First-principles data

formula; symmetry; case; functional; theoretical VBM–CBM gap [eV]; expt.
Li2MgCd; Fm-3m; -; PBE+SOC; 0.00; -
GeZn2O3; P63mc, no. 186; -; PBE0@PBE; 2.53; -
GeSi2N4; P21/m, no. 11; [010] axis strained uniaxially by +2%; HSE06@PBE; 4.98; -
γ-MoC; P-6m2, no. 187; +1% [0001] uniaxial strain, lateral dimensions fixed; DFT-r2SCAN; 0.00; unstrained MoC (phase not stated): band gap 0 eV (a metal, no gap)
SnSiO4; Pmn21, no. 31; ε_biax = +2.4% in the (001) plane; DFT-PBE; 1.42; -
rock-salt PbTe; -; -; DFT-HSE06; 1.18; band gap 0.32 eV (direct)
Cd2SSe; P-4m2; +1.2% shear strain between [100] and [001]; PBE0@PBE; 2.36; -
AuGa; P3m1; -; DFT-PBE; 0.00; AuGa (B31, Pnma): band gap 0 eV (a metal, no gap)
AuAlF4; Cmmm, no. 65; using the AgAlF4 cell parameters; HSE06@PBE; 1.87; -
alpha-GeS; -; -; HSE03; 1.80; band gap 1.6 eV
Ca2NI; R-3m; -; HSE06@PBE; 3.50; -
Li2TaNbO6; R3, no. 146; [11-20], [0001] shear strain component = +2.25%; DFT-PBEsol; 3.37; -
MnTe2; Pa-3, no. 205; -; DFT (LDA); 0.00; -
GeSi3O8; P312, no. 149; 50% unlike-species pairs, P312 ordering; PBE0@PBE; 7.29; -
wurtzite SnC; P63mc; +0.75% biaxial strain in the (0001) plane; GLLB-SC; 1.13; -
In2NP; P-4m2; on the lattice of In2NAs; DFT-HSE06; 0.00; -